Computed values

MnAl2Si in P63/mmc by HSE06 hybrid DFT => ΔEf 0.15 eV/atom
BaAlSnH in P3m1 by DSH => calculated smallest direct gap 1.536 eV
K3NaO10S4 in Pm by r2SCAN meta-GGA => lattice parameter a 6.821 Å, b lattice parameter 5.983 Å, unit cell dimension c 7.389 Å, crystal density 2.414 g/cm3, mean NN distance 1.747 Å, β (conventional cell) 102.2 deg
C2Fe3Ni3Zn2 in Fmmm by r2SCAN meta-GGA => ΔEf 0.02 eV/atom
AuCl6Cu in R-3 by DFT (PBEsol) => lowest optical phonon frequency at Γ (imaginary shown as negative) 66.97 cm⁻¹
NiO16V4Zn5 in C2/m by r2SCAN meta-GGA (remark: doubtful) => hole effective mass mh* harmonically averaged over directions 5.059 m₀
SnPbGe7Si in Cm by r2SCAN meta-GGA => mean bond length at the Sn site for 4-fold coordination 2.627 Å, mean bond length at the Pb site for 4-fold coordination 2.689 Å
Al4AsSb3 in P3m1, +1.5% uniaxial strain along [0001] by r2SCAN meta-GGA => calculated smallest direct gap 0.680 eV
BiCl6InRb2 in R3 by DFT (PBEsol) => calculated band gap 1.79 eV
Ag4BrCl3 in I-42m, uniaxially strained by +0.75% along [001] by HSE06 hybrid DFT => calculated smallest direct gap 2.633 eV
RuZr in R-3m by r2SCAN meta-GGA => c33 285.0 GPa, c44 109.8 GPa, maximum zone-centre phonon frequency ω_max of the modelled cell 212.6 cm⁻¹, ν_VRH 0.299, vL (polycrystal) 5.829 km/s, vt (polycrystal) 3.121 km/s
Mo2CoB2 in Immm by r2SCAN meta-GGA => ρ(300 K) 20.5 micro-ohm cm
As3BiS6 in P21/m by HSE06+D3(BJ) => calculated band gap 1.40 eV
In2NAs in R3m, on the lattice of In2NP by DFT (PBEsol) (remark: doubtful) => 300 K lattice-scattering resistivity in the basal plane 78.99 micro-ohm cm, ρc (phonon-limited, 300 K) 160.8 micro-ohm cm, electron-phonon coupling parameter 0.373, mean free path le of conduction electrons at 300 K 6.460 nm
Sr3Cu2AgAs3 in R32 by r2SCAN meta-GGA => volume per atom 23.4 Å^3/atom
AlGaS2Se in Cm, uniaxially strained by -2.4% along [010] by DD-PBE0 => calculated band gap 3.11 eV